DFT results

When Be on Si's site next to Cl on C's site in 4H-SiC (P63mc) (4H polytype, charge 0, spin 1/2, on the hexagonal site of C and the quasi-cubic site of Si, about C1 symmetry, nucleus: Si with 4 C at 1.88 to 1.89 Å and 1 Si at 2.63 Å, 2.63 Å from the atom with the most spin) is calculated with r2SCAN on HSE06 geometries (remark: rough, as it's sensitive to the k-mesh; the isotropic part lacks core polarization), the ²⁹Si isotropic hf coupling (A_xx + A_yy + A_zz)/3 is -35.1 MHz and the silicon-29 dipolar hyperfine coupling constant (A∥ − A_iso)/2 is -1.36 MHz.